Calculated properties

crystal  system  theory  remark  removal energy (at the easiest site found, with any ligands taken from the surface) [eV]
O/H:Ge(100)-(2×1) (one H on every dimer atom, 1.6 O nm⁻²)  removal of one surface atom as GeH(g), cell area 1.28 nm²  rev-vdW-DF2//r2SCAN+rVV10  not checked against measurements; a rebuilt layer, which a real surface needn't reach; an upper bound  4.65
initially bare diamond(100), with symmetric dimers (2×1), after adsorbing 11.9 HF per nm²  removal of one surface atom as CF(g), cell area 1.01 nm²  HSE06//r2SCAN+rVV10  not checked against measurements; an upper bound; r2SCAN+rVV10's magnetism here may be an artefact  9.31
H-passivated 4H-SiC(000-1), one H on each outermost C, after 2.0 H per nm² have been taken up  removal of one surface atom as CH4(g), cell area 0.98 nm²  RPBE//r2SCAN+rVV10  not checked against measurements; a rebuilt layer, which a real surface needn't reach; an upper bound; on the hexagonally stacked one of this polytype's two terraces  1.66
Cl/Si(111), coverage 11.7 Cl nm⁻², adsorbed on the clean 2×2 adatom/rest-atom reconstruction  removal of one surface atom as SiCl3(g), cell area 1.53 nm²  rev-vdW-DF2//r2SCAN+rVV10  not checked against measurements; a rebuilt layer, which a real surface needn't reach; an upper bound  1.92